Calculated properties

| compound | space group | functional | result |
|---|---|---|---|
| InGaSeTe | P3m1, no. 156 | r2SCAN+D4+SOC | computed bandgap 0.45 eV |
| ordered Cd0.75Hg0.25F2 | Pm, no. 6 | r2SCAN | calculated density 7.806 g/cm³; average nearest-neighbor distance 2.286 angstrom; a-axis lattice constant 5.870 angstrom; unit-cell edge length b 3.581 angstrom; cell length c 6.981 angstrom; conventional unit-cell parameter β 90.00 degrees |